DFT results

[GGA-PBE] MgSnSTe (P4/mmm, no. 123), at a pressure of 1 GPa: D(E) averaged from about 0.2 eV below to about 0.2 eV above E_F = 0.099 states/eV per atom
[GGA-PBE] Hf3ZrCN3 (R3m), -1% uniaxial strain along [0001]: D(E) averaged from about 0.2 eV below to about 0.2 eV above E_F = 0.290 states/eV per atom, ΔE vs. the undeformed cell = 1.462 meV/atom, longitudinal stress in uniaxial tension (+) or compression (−) = -3.680 GPa